First-principles data

Within r2SCAN meta-GGA, tetragonal K2ZnCdAs2 (P-4m2) is found to have an electron band mass of 0.15 m₀.